DFT results

compound; symmetry; system; measured; theory; remark; result
monoclinic O8Ti3W; Cm, monoclinic; biaxial ε∥ = -1.6%, (001) plane; -; MACE-MPA-0 (machine-learned potential); -; cell volume per atom 12.1 Å3/atom
tetragonal MgO6Sn5; P4mm, tetragonal; under biaxial strain of +3% in the (001) plane, other dimensions fixed; -; rSCAN; -; calculated energy band gap 1.26 eV
rhombohedral Co2NiRuSi8; R3m, rhombohedral; -; -; PET-OMat-S (machine-learned potential); -; lowest zone-center optical phonon frequency (negative if imaginary) 73.72 1/cm
monoclinic GeSiW; Cm, monoclinic; biaxial ε∥ = +1%, (001) plane; -; PBE; -; "mean density of states in a window of roughly ±0.2 eV centred on EF 0.189 states/eV per atom; ΔE vs. the undeformed cell 3.959 meV/atom; avg. in-plane stress (+ = tension) 4.325 GPa"
cubic perovskite lead metastannate; -; -; PbSnO3 (phase not stated): density 8.1 g/cm³; LDA; -; "ρ_calc 9.431 g/cc; lattice parameter a 4.038 Å; ⟨dNN⟩ (Sn site, 6-fold coordination) 2.019 Å"
rhombohedral CrCu4FeGe2; R-3m, rhombohedral; -; -; PBE; -; magnetic moment per atom 0.82 μB per atom
InN; F-43m; +2% uniaxial strain along [111], other dimensions held; unstrained InN (zincblende, F-43m): band gap 0.61 eV (direct); HSEsol; -; calculated smallest direct gap 0.231 eV
CuAu-ordered Ga2PAs; P-4m2; +1.6% biaxial strain in the (001) plane; -; PBE+D3; -; "harmonic mean of the directional hole effective masses 0.106 mₑ; ΔE vs. the undeformed cell 4.155 meV/atom; avg. in-plane stress (+ = tension) 1.848 GPa"
Bi2RuGaO6; P4/mmm; at 8 GPa; -; PBE+U; -; "mean density of states in a window of roughly ±0.2 eV centred on EF 0.342 states/eV per atom; spin polarization near the Fermi level -16.66 %; largest atomic spin magnetic moment 0.762 μB"
rhombohedral AlNPSb; R3m, rhombohedral; -; -; PET-OMAD-S (machine-learned potential); without LO-TO splitting; maximum zone-center phonon frequency (no LO-TO splitting) 646 1/cm
trigonal C2MoV; P-3m1, trigonal; -; -; PBE; -; "mean density of states in a window of roughly ±0.2 eV centred on EF 0.731 states/eV per atom; Fermi velocity averaged over the Fermi surface 3.088 10⁵ m/s"
titanium(IV) selenide; -; isolated sheet; -; PBEsol; -; work function 5.34 eV